Calculated properties

[r²SCAN+rVV10] amorphous HfO2 with 6.7 OH/nm², tetrakis(dimethylamido)hafnium adsorbed, 1.19 nm² supercell (remark: includes a rearrangement of the surface; one patch of a glass that a learned potential made): shortest distance from the molecule's Hf to the surface's O = 2.14 Å, shortest distance from the molecule's N to the surface's Hf = 2.37 Å, shortest distance from the molecule's N to the surface's H = 1.79 Å, largest relative Hf–N bond length change (elongation) in the adsorbed molecule = 14 %, net Bader charge on the adsorbed molecule = 0.06 e
[r²SCAN+rVV10] native oxide of molybdenum, modeled as amorphous MoO3 with 4.1 OH per nm², HfI4 adsorbed, 1.46 nm² supercell (remark: includes a rearrangement of the surface; one patch of a glass that a learned potential made): shortest distance from the molecule's Hf to the surface's O = 2.10 Å, shortest distance from the molecule's I to the surface's Mo = 3.08 Å, largest relative Hf–I bond length change (elongation) in the adsorbed molecule = 14 %, net Bader charge on the adsorbed molecule = 0.33 e
[r²SCAN+rVV10] amorphous SiO2 with 4.1 OH/nm², tetrakis(dimethylamido)hafnium adsorbed on a full inhibitor layer of benzotriazole (bound by benzotriazole + OH* → C6H4N3* + H2O; 2.1 per nm²), less one molecule per cell,, 1.45 nm² supercell (remark: one patch of a glass that a learned potential made; the reference layer relaxed to a lower form; the slab has a lower form): shortest distance from the molecule's Hf to the surface's O = 2.37 Å, z(Hf, precursor) − z(top heavy atom, undisturbed layer) = -0.2 Å, net Bader charge on the adsorbed molecule = 0.03 e